HfSe (P63/mmc, no. 194) was studied in DFT-PBEsol, where its density of states within about 0.4 eV of the Fermi energy equals 0.301 states/eV per atom.
Pt5Au (P4/mmm) (-1.2% biaxial strain in the (001) plane) was studied in SevenNet-0 (machine-learned potential), where its lowest Γ-point phonon frequency excluding acoustic modes (imaginary reported as negative) equals 37.95 cm⁻¹.
Cs2Rb2BeAs2 (R-3m) was studied in BEEF-vdW, where its mean atomic volume equals 43.5 Å³/atom.
Rh7Co (Fm-3m, no. 225) was studied in DFT (r2SCAN) (remark: not the ground state; without LO-TO splitting), where its top zone-centre optical mode equals 252 cm⁻¹.
Within DFT-PBEsol, Cu2Ga2Se3Te (C2, no. 5) ([100]–[010] shear strain: +2.4%) (remark: doubtful: the gap is so narrow that the bands may be crossed or inverted) is found to have a calculated energy gap of 0.12 eV.
Within DFT-PBEsol, TiNbSiC (P63mc, no. 186) is found to have a formation enthalpy of -0.78 eV per atom.
LaYPd2Ga2 (P-3m1, no. 164) (lattice fixed to that of LaScPd2Ga2) was studied in DFT-PBEsol, where its calculated energy gap equals 0.00 eV.
Ta4Mo (C2/m, no. 12) was studied in PBEsol+DMFT, where its maximum dynamically screened moment of a d shell in the paramagnetic state equals 0.000 Bohr magnetons, its maximum instantaneous local moment of a d shell equals 1.735 Bohr magnetons and its ratio of the quasiparticle effective mass to the band mass equals 1.014.
Within hybrid DFT (HSE06), ordered Ir2Ge0.5Si0.5 (P4mm, no. 99) is found to have a lowest Γ-point phonon frequency excluding acoustic modes (imaginary reported as negative) of -100.5 cm⁻¹.
BaSrI2Cl2 (R3m) was studied in DFT (r2SCAN), where its mean electronic dielectric constant ε∞ equals 3.142, its orientationally averaged refractive index in the long-wavelength limit equals 1.772 and its refractive index difference ne − no equals -0.004.
Within DFT (r2SCAN), GaB2N2P (I-4m2, no. 119) (lattice fixed to that of AlB2N2P) is found to have a nearest-neighbor distance averaged over all atoms of 1.765 Å and a ⟨d⟩ from the Ga site to its 4 NNs of 1.901 Å.
Within PET-OMAD-S (machine-learned potential), ZnGa3Si4 (Imm2, no. 44) is found to have a lowest Γ-point phonon frequency excluding acoustic modes (imaginary reported as negative) of 21.66 cm⁻¹.
Within SOGGA, Ba3W2O9 (R-3m) is found to have a calculated minimum direct band gap of 2.750 eV.
CaZrO3 (R3c) was studied in DFT-PBEsol, where its hole effective mass mh* harmonically averaged over directions equals 2.055 m_0, its Hill shear modulus equals 75.39 GPa, its VRH-averaged elastic modulus E equals 194.4 GPa, its stiffness matrix element C11 equals 286.4 GPa and its stiffness matrix element C12 equals 127.6 GPa. In the lab, CaZrO3 (Pnma) shows a Young's modulus of 180 GPa (ceramic).
In3Al2P2As3 (R3m, no. 160) was studied in SevenNet-l3i5 (machine-learned potential) (remark: without LO-TO splitting), where its top zone-centre optical mode equals 412 cm⁻¹.
Within CAM-B3LYP, MgSiPAs (I212121, no. 24) is found to have a calculated minimum direct band gap of 4.603 eV.
TaMoSi3C5 (R3m, no. 160) was studied in DFT (r2SCAN), where its formation enthalpy equals 0.04 eV per atom.
Within DFT (r2SCAN), Y2HfZrN2O4 (C2, no. 5) (lattice fixed to that of La2HfZrN2O4) (remark: without LO-TO splitting) is found to have a top zone-centre optical mode of 772 cm⁻¹.
Within hybrid DFT (HSE06), Sr2HgO2Cl2 (C2/m, no. 12) is found to have a calculated energy gap of 4.97 eV.
Within DFT-PBEsol, SrPd2GaP (I4mm, no. 107) is found to have a lowest Γ-point phonon frequency excluding acoustic modes (imaginary reported as negative) of 76.42 cm⁻¹.
4H-ZnS (P63mc, no. 186) (uniaxial strain ε = +2.4% along [11-20]) was studied in DFT (r2SCAN), where its calculated minimum direct band gap equals 2.646 eV. When unstrained ZnS (4H, P63mc) is measured, the band gap is 3.85 eV.
ZrGeO4 (Cmmm, no. 65) (-2.25% axial strain along [100] at fixed cross-section) was studied in DFT (r2SCAN), where its nearest-neighbor distance averaged over all atoms equals 1.914 Å, its shortest center-to-vertex distance in the O coordination polyhedron equals 1.838 Å and its longest O bond length in the first coordination shell equals 2.116 Å.
ZnSnSe (P3m1) was studied in hybrid DFT (HSE06), where its Debye temperature ΘD from the average sound velocity equals 221.9 K.
Within DFT-PBEsol, TaWMo2 (Cmmm) (remark: without LO-TO splitting) is found to have a top zone-centre optical mode of 241 cm⁻¹.